Simulation summary

| compound | space group | method | volume per atom [Å3/atom] |
|---|---|---|---|
| orthorhombic La4NiN | Cmcm, orthorhombic | DFT-r2SCAN | 27.0 |
| Na3PO4 | P-421c | DFT-r2SCAN | 12.0 |